harmonic transition-state theory on optB88-vdW//rev-vdW-DF2 gives the reaction CH3OH* → CH3* + OH* on Ir(111) precovered with 7.8 Cl per nm² (1.03 nm² cell) (remark: the same calculation in rev-vdW-DF2 missed its lab check on clean surfaces' barriers; the layer rearranges into a higher form than its reference, and a lower one may exist; the search may have missed a lower arrangement of the layer; a lower path, on which other bonds change too, may exist) a log10 of the forward rate constant in s⁻¹ at 200 °C of -14.3, a log10 of the forward rate constant in s⁻¹ at 300 °C of -9.5, a log10 of the forward rate constant in s⁻¹ at 400 °C of -6.1 and a log10 k_b (s⁻¹ per site, unit coverages) at 300 °C of -4.8.
harmonic transition-state theory on RPBE//rev-vdW-DF2 gives the reaction HI* + Cl* → HCl* + I* on Rh(111) precovered with 6.0 Cl per nm² (1.01 nm² cell) (remark: the barrier may be too low, as DFT didn't follow the whole path; DFT didn't follow the whole path) a lg(k_f/s⁻¹) at 200 °C, site-normalised, unit coverages of 4.4, a lg(k_f/s⁻¹) at 300 °C, site-normalised, unit coverages of 5.8, a lg(k_f/s⁻¹) at 400 °C, site-normalised, unit coverages of 6.7 and a log10 k_b (s⁻¹ per site, unit coverages) at 300 °C of 0.6.
harmonic transition-state theory on RPBE//rev-vdW-DF2 gives the elementary step H₂O* → OH* + H* on the Ru(0001) surface precovered by 1.9 chd nm⁻² (1.59 nm² cell, chd: 1,3-cyclohexadiene) a log10 of the forward rate constant in s⁻¹ at 200 °C of 7.3, a log10 of the forward rate constant in s⁻¹ at 300 °C of 8.2, a log10 of the forward rate constant in s⁻¹ at 400 °C of 8.9 and a log10 k_b (s⁻¹ per site, unit coverages) at 300 °C of 3.7.